Computed values

Calculations on V4CrFe [P4/mmm] (+2% biaxial strain in the (001) plane, other dimensions held) with DFT-PBEsol yield a density of states within about 0.2 eV of the Fermi level of 0.729 states/eV per atom, an energy relative to the unstrained cell of 15.94 meV/atom and a mean in-plane stress, positive in tension of 10.17 GPa.
With DFT-HSE06, we obtain for orthorhombic Cu2Nb [Immm, orthorhombic] a density of states within about 0.2 eV of the Fermi level of 0.261 states/eV per atom and a mean Fermi velocity of 6.023 10⁵ m/s.
With DFT (LDA), we obtain for Ir2RhAl3 [Cmmm] (+1% biaxial strain in the (001) plane) a density of states within about 0.2 eV of the Fermi level of 0.364 states/eV per atom.
Calculations on tetragonal Sn2YIn [P4/mmm, tetragonal] with DFT-PBEsol yield a density of states within about 0.2 eV of the Fermi level of 0.424 states/eV per atom, a shear modulus (Hill average) of 23.01 GPa, a Young's modulus (Hill average) of 61.73 GPa, an elastic constant C11 of 87.29 GPa, an elastic constant C12 of 53.29 GPa and an elastic constant C13 of 56.18 GPa.
Calculations on hexagonal IrTiGe [P-6m2, hexagonal] with r2SCAN+rVV10 yield a density of states within about 0.2 eV of the Fermi level of 0.643 states/eV per atom and a mean Fermi velocity of 4.383 10⁵ m/s.
With DFT-PBEsol, we obtain for Cu2Sb-type AlMnGe (uniaxially strained by -2% along [001]) a density of states within about 0.2 eV of the Fermi level of 0.586 states/eV per atom, a spin polarisation near the Fermi level of -60.72 %, a largest spin moment on one atom of 1.701 μB, an energy relative to the unstrained cell of 4.495 meV/atom and a uniaxial stress, positive in tension of -4.644 GPa. In experiments on unstrained AlMnGe (Cu2Sb type, P4/nmm), the ordered moment is 1.7 μB (for Mn, M(I) site).
Calculations on rhombohedral In2Sc2S [R-3m, rhombohedral] with DFT-HSE06 yield a density of states within about 0.2 eV of the Fermi level of 0.488 states/eV per atom, a shear modulus (Hill average) of 29.09 GPa, a Young's modulus (Hill average) of 76.50 GPa, an elastic constant C11 of 109.7 GPa, an elastic constant C12 of 29.07 GPa and an elastic constant C13 of 51.45 GPa.
Calculations on orthorhombic CuRhMo [Imm2, orthorhombic] with DFT-PBEsol yield a density of states within about 0.2 eV of the Fermi level of 0.655 states/eV per atom, a mean Fermi velocity of 4.385 10⁵ m/s, a shear modulus (Hill average) of 110.8 GPa, a Young's modulus (Hill average) of 290.8 GPa, a Drude plasma energy (mean over directions) of 5.369 eV and a resistivity times mean free path, ρλ (mean over directions) of 8.870 10⁻¹⁶ Ω m².